Computed values

According to PET-OMat-S (machine-learned potential), Re replacing Li (Re_Li) in layered LiNbO2 (1 out of 8) has an energy of substitution of 8.30 eV. According to MACE-MPA-0 (machine-learned potential), Ti replacing Ge (Ti_Ge) in inverse Heusler Fe2CoGe (1 out of 8) has an energy of substitution of -0.42 eV. According to HSE06, C replacing As (C_As) (site 2 of 2) in In4PAs2Sb (I-4, no. 82) (1 out of 8) has an energy of substitution of 4.10 eV. At the MACE-MPA-0+D3(BJ) (machine-learned potential) level, Rh replacing Sn (Rh_Sn) in kesterite-type Cu2ZnSnS4 (1 out of 4) shows an energy of substitution of 1.34 eV. At the HSE06 level, Si replacing Al (Si_Al) in β1-Cu3Al (Fm-3m, no. 225) (1 out of 8) (remark: doubtful) shows an energy of substitution of 0.60 eV. At the AM05 level, Cd replacing Mg (Cd_Mg) in MgO2 (Pa-3, no. 205) (1 out of 16) (remark: doubtful: it includes the strain energy of another functional's geometry) shows an energy of substitution of 3.91 eV. At the HSE06 level, Si replacing Al (Si_Al) in Ti6RuAlC4 (P-6m2, no. 187) (1 out of 4) shows an energy of substitution of -0.33 eV. At the r2SCAN level, I replacing Se (I_Se) (site 2 of 3) in HfSn3S5Se3 (Cm, no. 8) (1 out of 6) shows an energy of substitution of 0.15 eV.